Computed values

HSE06 gives Ca1 F3 In1 [R3m] a calculated band gap of 4.0 eV.
r2SCAN gives B8 Ir6 Ta7 [P6/m] a shear modulus of 146 GPa and a Young's modulus of 381 GPa.
r2SCAN predicts that I1 Te3 Zr5 [Cm] has a spin polarisation of the current, negative for the minority spin of 0.00 %, a lowest plasma frequency of any direction of 2.01 eV, a highest plasma frequency of any direction of 2.67 eV, a resistivity times mean free path of 34.9 10⁻¹⁶ Ω m², a resistivity times mean free path, along the best axis of 25.2 10⁻¹⁶ Ω m² and a resistivity times mean free path, along the worst axis of 46.4 10⁻¹⁶ Ω m².
r2SCAN gives Be1 O3 Si1 [C222] an energy of formation of -2.8 eV/atom.
r2SCAN predicts that Li2 S3 Si1 [Cmc2$_{1}$] has a reflectance at 58.4 nm by TDDFT of 7 %, a reflectance at 30.4 nm by TDDFT of 0.16 %, a depth of absorption at 58.4 nm by TDDFT of 23.8 nm and a depth of absorption at 30.4 nm by TDDFT of 410.5 nm.
HSE06 predicts that rutile-type MgH$_{2}$ has an energy of formation of -0.2 eV/atom. In the lab, it shows a formation enthalpy of -17.79 kcal/mol (TiO2 type).
r2SCAN+rVV10 predicts that I2 Mg1 N2 Zn3 [Pbca] has a density of 5.14 g/cm³, an energy above competing phases of 21 meV/atom and a cohesive energy of 2.93 eV/atom.
r2SCAN gives La3 Si8 Th1 [P-4m2] a shear modulus of 37 GPa and a Young's modulus of 98 GPa.
r2SCAN predicts that F4 Li1 Lu1 [I4$_{1}$/amd] has a density of 5.67 g/cm³ and a cohesive energy of 5.55 eV/atom. Experimentally, F4 Li1 Lu1 (scheelite, I41/a) has a density of 6.19 g/cm³ (single crystal).
PBEsol predicts that LuScVMoC4 [P-6m2] has a volume of 11 Å³/atom.
r2SCAN gives the (331) surface of Zr6Re2Os [Cmcm] a surface energy of 2.1 J/m2.
HSE06 predicts that Hf2 In6 Li6 Ni8 Pb2 Ti1 Zr5 [R3m] has a calculated band gap of 0.4 eV.
r2SCAN predicts that K2 Pr1 S4 Sb1 [C2] has an energy of formation of -1.5 eV/atom.
r2SCAN gives Cd1 Cs6 In6 Sn6(10-10) surface [R-3] a surface energy of 0.2 J/m2.
r2SCAN, intrinsic part, bands filled at 300 K gives Ta6WMo5N8 [Pmm2] a spin Hall conductivity in r2SCAN of -309 ħ/e S/cm and a spin Hall conductivity in r2SCAN with the spin along its own flow of 446 ħ/e S/cm.
r2SCAN+rVV10 predicts that rock-salt MgS [Fm-3m] (temperature: 300, grain: 20) has a lattice thermal conductivity along c at 300 K by the Boltzmann equation in r2SCAN of 19.00 W/(m K).
r2SCAN predicts that IrP2 [P21/c] has a lattice thermal conductivity in its best direction at 300 K by the Boltzmann equation in r2SCAN of 56.25 W/(m K) and a rise in the lattice thermal conductivity in r2SCAN at 300 K with one isotope of each element of 0.7 %.
r2SCAN gives Lu2 O4 [P2$_{1}$/c] an energy of formation of -3.2 eV/atom.
r2SCAN+rVV10 predicts that Cs3 H4 I4 Rb5 S4 [R3m] has a shear modulus of 5 GPa and a Young's modulus of 14 GPa.
r2SCAN, from the Fermi surface predicts that antifluorite Rh$_{2}$P has a mean plasma frequency of 6.88 eV.
r2SCAN+rVV10 gives Ir1 Rh1 Se3 [R32] a volume of 19 Å³/atom.
r2SCANh gives Ag2CuO4 [P21/c] a density of 6.88 g/cm³ and an energy above competing phases of 146 meV/atom.
r2SCAN gives scheelite-type YCrO$_{4}$ (remark: the magnetic order is undecided) a net moment of 0.2 μB/atom.
HSE06 predicts that Hg2SnS4 [I-42m] has a calculated band gap of 1.7 eV.